Computed values

formula & case & method & length of the Al-C bond before it breaks [Å] \\
\hline
otherwise clean AlAs(110) & reaction C2H5* → C2H5(g) (desorption of a radical) at a surface Al atom, a neighbouring As bears nothing, 1.36 nm² cell & r2SCAN+rVV10 & 1.96 \\